Calculated properties

According to LAK, NbW6 [C2/m] has a near-Fermi-level density of states (DOS, window half-width ≈ 0.2 eV) of 0.329 states/eV per atom.